## (0001) face of AlN with three quarters of its outermost aluminum atoms bound to NH2 and the remainder to NH3, C atom (bonded to H, O and 2 C) of intact adsorbed AlMe2(OiPr), surface coverage 1.00 nm⁻²
r²SCAN+rVV10 results
remark: the slab has an unscreened polarization field
carbon–hydrogen bond length: 1.10 Å
carbon–oxygen bond length: 1.42 Å
C–C bond length: 1.52 Å
vertical position with respect to the top non-H surface atom prior to adsorption: 3.3 Å

## 4H-SiC, S-H pair (S(C)–H(i)), 4H polytype, charge +1, Cs symmetry, local vibrational mode: the 3rd highest of 3
HSE06 at r²SCAN's lattice results
harmonic wavenumber ν̃: 1314 cm^-1

## Si0.5Ge0.5(100)-(2×1), with one H on each dimer atom, O atom (bonded to 2 Si of the surface) of adsorbed atomic O, coverage 0.82 per nm²
r²SCAN ΔSCF on r²SCAN+rVV10 geometries results
remark: one random arrangement of the alloy; a bond of the surface opens
EB(O 1s) (adsorbate-free surface E_vac = 0, calibrated to one experimental line): 535.86 eV

## amorphous In-Ga-Zn-O (In:Ga:Zn = 3:1:2), In atom (bonded to 5 O; 2.84 Å from the defect) at an O vacancy holding one H (charge -1; as H on metal; the missing O was bonded to 2 In and 2 Zn; nearest metals In at 1.3 Å, In at 1.7 Å, In at 2.8 Å, Zn at 3.8 Å and Ga at 3.8 Å)
LAK on r²SCAN geometries results
remark: such values missed their lab check, which had only other elements; a learned potential made the glass; metals trap two of the electrons, and in HSE06 such forms are almost never as stable as charge +1
quadrupole coupling constant C_Q of ¹¹⁵In: 431 MHz

## SiCl2F2 adsorbed on Si-terminated Mo5Si3(110)
detailed balance with unit sticking on optB88-vdW//rev-vdW-DF2 results
remark: the same calculation in rev-vdW-DF2 missed its lab check on binding energies
log10 of the thermal desorption rate constant k_des in s⁻¹ at 200 °C: 12.0
log10 of the thermal desorption rate constant k_des in s⁻¹ at 300 °C: 12.6
log10 of the thermal desorption rate constant k_des in s⁻¹ at 400 °C: 13.0

## interstitial Mo in amorphous HfAl2O5, q = +2, ensemble mean over amorphous models, lowest-energy site in each
r2SCAN results
remark: a learned potential made the glass
Bader charge on the Mo atom: 1.42 e
total spin magnetic moment: 4 μ_B

## gas-phase ion-pair formation e⁻ + GeH3(OtBu) → GeH3⁻ + OtBu⁺ (rearranged) + e⁻
B2GP-PLYP-D3(BJ)//ωB97X-D3(BJ) results
remark: not checked against measurements
thermodynamic threshold (T = 0 K): 8.11 eV

## a-InGaZnO4 (low density, 4.75 g/cc), O atom (bonded to 1 In, 1 Ga and 2 Zn at 1.90 to 2.48 Å), defect-free, melt-quenched sample 2
HSE06 on r²SCAN geometries results
remark: such values missed their lab check; a learned potential made the glass
¹⁷O QCC (C_Q): 3.08 MHz

## two H at a single O vacancy site in amorphous In Ga Zn oxide with In, Ga and Zn in the atomic ratio 10:1:1, mean of the values at the individual sites
DD-PBE0 results
remark: a learned potential made the glass; not checked against measurements
(+2/0) level's depth below the conduction band minimum: -0.74 eV
energy of the conduction band minimum relative to the (+2/0) transition level, after any downhill hop at each charge: -0.62 eV

## amorphous Si3N4 with 4.3 NH2 and 4.3 NH per 100 Å² of surface, tetrakis(dimethylamido)hafnium adsorbed on a full inhibitor layer of acetic acid (bound by AcOH + NH2* → C2H3O2* + NH3; 4.3 per nm²), slab cell with a surface area of 1.16 nm²
transition-state theory on ωB97M-V//r²SCAN+rVV10 results
remark: not checked against measurements; one patch of a glass that a learned potential made; the slab has a lower form; with estimated vibrations
molecular desorption activation energy from the local Arrhenius slope at 250 °C: 0.87 eV
base-10 logarithm of the rate constant for desorption of the intact molecule in s⁻¹ at 150 °C: 8.7
base-10 logarithm of the rate constant for desorption of the intact molecule in s⁻¹ at 250 °C: 10.7
base-10 logarithm of the rate constant for desorption of the intact molecule in s⁻¹ at 350 °C: 12.1

## Ru(0001) surface with a 1/4 ML p(2×2) oxygen adlayer in hcp hollow sites, N atom (in C4H12N2Si; bonded to 2 C and Si) of reacted SiH2(NMe2)2 (split into C4H12N2Si (on O and Ru) and 2 × H (on Ru)), surface coverage 0.99 nm⁻²
PBEsol ΔSCF on r²SCAN+rVV10 geometries results
remark: not checked against measurements; other products may be lower
core-level N 1s binding-energy shift (relative to N bonded to 2 C and Si in gaseous SiH2(NMe2)2, after adding the adsorbate-free surface's work function): -0.66 eV

## adsorbed Al(CH3)2ClF on Al/Rh-terminated RhAl(110)
r²SCAN+rVV10//rev-vdW-DF2 results
remark: the same calculation in rev-vdW-DF2 missed its lab check
energy of formation from Al(s), CH4(g), HCl(g), HF(g) and H2(g): -2.96 eV

## process IrH(g) + e⁻ → Ir(g) + H⁺(g) + 2e⁻
r²SCAN-D4//ωB97X-D3(BJ) results
remark: not checked against measurements; includes a large, rough spin-orbit shift
thermodynamic threshold (T = 0 K): 16.73 eV

## 180° wall between polar domains on the (21-30) plane of wurtzite InN, stepped IDB* (a kink each 2½ cells), propagating through movement of those kinks, under +4% c-plane biaxial strain
PBEsol results
remark: not checked against measurements; one structure has almost no gap
domain wall formation energy (DWE): 177.5 mJ/m²
Peierls barrier of the domain wall per unit area: 80.1 mJ/m²

## diamond cubic Si, Y at an interstitial site (Y(i)), total magnetization (μB): 1 for q = +2, 2 for q = +1
HISS results
remark: the spin is unsure; from an extrapolated curve; such barriers missed their lab check, and real ones can be far lower
height of the crossing point above the initial-state minimum in the configuration coordinate diagram, electron capture at q = +2: 1.17 eV

## BN (space group F-43m, #216), Si on the B site (Si(B)), charge -1, atom: N with 3 B at 1.51 to 1.57 Å and 1 Si at 1.69 Å, 1.7 Å from the defect
PBEsol ΔSCF on r²SCAN geometries results
remark: such values missed their lab check
N 1s binding energy shift with respect to the pristine bulk: -0.75 eV

## surface of dried amorphous SiO2, with exposed Si atoms under strain and 1.4 free OH per square nanometre, N atom (bonded to 2 C and Si, and to Si of the surface) of intact adsorbed SiH3(NiPr2), surface coverage 0.69 nm⁻²
r²SCAN+rVV10 results
remark: one small patch, and a learned potential made the glass; the surface is metastable, as it has a lower form; at best metastable, as a reacted form is lower
min. N-C bond distance: 1.54 Å
longest N–C bond length: 1.56 Å
nitrogen–silicon bond length: 1.84 Å
N(adsorbate)-Si(surface) bond distance: 1.98 Å
vertical position with respect to the top non-H surface atom prior to adsorption: 0.4 Å

## bixbyite Sc2O3, Cr on the Sc site (Cr(Sc)), 8a site, CN = 6 (O), d_avg = 2.12 Å
r2SCAN results
m_loc(Cr), q = +1, PAW-sphere projection: 1.89 μ_B
m_loc(Cr), q = 0, PAW-sphere projection: 2.64 μ_B
m_loc(Cr), q = -1, PAW-sphere projection: 3.30 μ_B

## amorphous indium gallium oxide with an atomic In:Ga ratio of 1:2, Ga atom (bonded to 4 O; 3.30 Å from the defect) (the higher in coupling of 2 such) at an O vacancy (charge +2; the missing O was bonded to 4 Ga; nearest metals Ga at 2.1 Å, Ga at 2.1 Å, Ga at 2.1 Å, Ga at 2.2 Å and Ga at 3.3 Å)
HSE06 on r²SCAN geometries results
remark: such values missed their lab check; a learned potential made the glass; the sign means little, as η is near 1
⁷¹Ga QCC (C_Q): 8.4 MHz

## gas-phase ion-pair formation e⁻ + SbH2(SMe) → SbH(SMe)⁺ + H⁻ + e⁻
ωB97M-V//ωB97X-D3(BJ) results
remark: not checked against measurements
thermodynamic threshold (T = 0 K): 9.34 eV

## a free-standing (010) film of 6 cation layers cut from monoclinic (P21/c) ZrO2, with 1 × (O replaced by 2 Cl) on each face per 27 Å² cell
r²SCAN on r²SCAN+rVV10 geometries results
remark: not checked against measurements
surface energy σ (mean of both faces, relative to the crystal and free HCl and H2O at 0 K): 1.06 J/m2
ΔE vs. bulk m-phase (P21/c) and free HCl and H2O at 0 K: 295.0 meV per cation
ΔE per O → 2 Cl exchange vs. the bare slab (HCl in, H2O out, negative if favorable): -0.551 eV
abs. face-to-face vacuum-level offset: 0.00 eV

## CdTe (space group F-43m, #216), F substituting for Te at an intrinsic stacking fault (ISF) on (111), net charge +1 e
r2SCAN results
remark: not checked against measurements
dopant segregation energy at the site closest to the fault plane, taken from the side of the polar fault with the lower dopant energy, negative values meaning segregation is favored: -0.013 eV
minimum segregation energy over sites near the planar fault, for the side of the polar fault on which the defect has the lower energy, negative if bound to the fault: -0.018 eV

## CoSi (space group P213), free-standing 1.75 nm thick (100) film, 32 atomic layers, both faces Co/Si-terminated and cut 0.87 Å above the next Co/Si layer
PBEsol on rescaled r²SCAN geometries results
remark: functionals differ widely on its moments
density of states at the Fermi level: 0.460 states/(eV atom)

## the reaction Al(N(CH3)2)2Cl* → Al(N(CH3)2)2* + Cl* on Al-terminated γ-TiAl(110)
harmonic transition-state theory on rev-vdW-DF2 results
remark: this method missed its lab check on barriers
log10(k1/s⁻¹), forward step, T = 200 °C: 8.8
log10(k1/s⁻¹), forward step, T = 300 °C: 9.5
log10(k1/s⁻¹), forward step, T = 400 °C: 10.1
log10(k_rev/s⁻¹) at 300 °C, per site at unit coverages: 11.4
base-10 logarithm of the reactive sticking coefficient at 300 °C: 0.0

## Si–Si bond breaking by F⁻ attack on SiH(SiH3)(OH)-SiH3 in water (cluster model for Si), explicit solvation by 3 further H2O, 1 mol dm⁻³ etchant, by an associative mechanism
ωB97M-V/SMD//B3LYP-D4 results
remark: this method missed its lab check; no saddle was found, so a constrained structure stands in for it
Gibbs free energy of TS2 (Si–Si bond cleavage) relative to the separated reactants at 25 °C: 54.7 kJ/mol

## B1 MgO, vanadium on the Mg site, uncharged, 3 unpaired e⁻
r²SCAN + T-matrix and Boltzmann transport results
remark: this method missed its lab check; leaves out scattering by the defect's spin or reorientation
κ_lat(300 K) at a defect concentration of 1×10¹⁷ cm⁻³: 53.8 W/mK
lattice thermal conductivity at room temperature for a defect concentration of 1 × 10¹⁸ cm⁻³: 53.7 W/mK
lattice heat conductivity for 1 × 10¹⁹ defects per cubic centimeter at room temperature: 53.1 W/mK
phonon thermal conductivity at room temperature and a defect density of 1 × 10²⁰ cm⁻³: 48.6 W/mK
lattice thermal conductivity at room temperature for a defect concentration of 1 × 10²¹ cm⁻³: 32.3 W/mK

## an isolated pair of neutral P and Ge atoms, lowest electronic state found, relative to the separate atoms
scalar-relativistic PBE0 results
remark: not checked against measurements
interaction energy at a separation of 1.8 Å: -2.137 eV
interaction energy at a separation of 2 Å: -3.085 eV

## gaseous Y(OH)2, name: dihydroxoyttrium
ωB97M-V//ωB97X-D3(BJ) results
Y-centred 5s character of the orbital holding the additional electron in the structurally relaxed anion: 71 %
Y-centred 4d character of the orbital holding the additional electron in the structurally relaxed anion: 9 %
share of the attached electron's orbital in the relaxed anion not accounted for by the isolated atoms' occupied shells: 18 %
RMS orbital radius of the additional electron in the relaxed negative ion: 2.8 Å

## porous organosilicate glass (SiCOH) with two methyl groups to three Si (modelled as Si27C18O45H54), reaction Si-CH3 + HF → Si-F + CH4 of one molecule with one Si-CH3 bond, at one 1.83 Å bond picked as typical, with the attacked Si bonded to 3 O and 1 C, and the leaving C to 3 H and 1 Si at angles of 110°, 110° and 112° to the bond, with the molecule beside it, before it reacts
r²SCAN+rVV10 results
remark: the glass is a bond-switching model
attacked-Si Bader charge: 3.15 e
Bader charge of the leaving carbon: -0.77 e
partial charge (Bader) on the molecule's F: -0.79 e
AIM charge on the hydrogen atom being transferred: 0.75 e

## bare TiN(100), full inhibitor layer of pivalic acid (bound by tBuCOOH → C5H9O2* + ½ H2), 1.78 nm² cell, 3.9 molecules per nm²
rev-vdW-DF2//r²SCAN+rVV10 results
remark: r2SCAN+rVV10 missed its lab check on layers' densities and losses; its electronic state is in doubt
average reaction energy per molecule: -2.06 eV
reaction energy of re-inserting the least stable molecule into the layer: -0.55 eV

## the gas-phase dissociative electron attachment e⁻ + Si(OH)3(OMe) → Si(OH)3 + OCH3⁻
r²SCAN-D4//ωB97X-D3(BJ) results
remark: not checked against measurements
thermodynamic threshold (T = 0 K): 3.55 eV

## amorphous In-Ga-Zn-O (In:Ga:Zn = 2:1:1), O atom (bonded to 1 In and 2 Ga at 1.80 to 2.27 Å), defect-free, melt-quenched sample 5
r2SCAN results
remark: such values missed their lab check; a learned potential made the glass; the sign means little, as η is near 1
¹⁷O QCC (C_Q): 3.61 MHz
η (EFG): 0.94